{"formula": "HfNbTiN3", "sg": "P312", "xc": "HSE06 hybrid DFT", "remark": "without LO-TO splitting", "ω_max(Γ) [cm-1]": 599}
{"formula": "Mg2HgN2", "sg": "C2/m", "xc": "SevenNet-l3i5 (machine-learned potential)", "remark": "without LO-TO splitting", "ω_max(Γ) [cm-1]": 616}